DFT results

## ZrTiNb3In (P4mm)
isotropic Eliashberg theory in r2SCAN results
superconducting temperature by isotropic Eliashberg theory: 10.7 K